Simulation summary

r2SCAN+rVV10 gives ZrHfSeS₅ (Pm) (T/K = 600) a lattice thermal conductivity κ_L of 4.2 W/m·K, a lattice contribution to thermal conductivity in the isotopically pure limit of 4.2 W/m·K, a κ_L at 100 nm grain size of 2.9 W/m·K, a lattice thermal diffusivity α_L of 2.2 mm²/s, a constant-volume volumetric heat capacity ρc_v of 1.89 MJ/(m³ K) and a C_v-weighted anharmonic phonon linewidth as % of frequency of 3.2.
r2SCAN+U predicts that VIn₂ScO₆ (R3) (T/K = 600) has a κ_ph ∥ a of 3.3 W/m·K, a lattice thermal conductivity along the b axis of 3.3 W/m·K and a LTC along the c-axis of 3.3 W/m·K.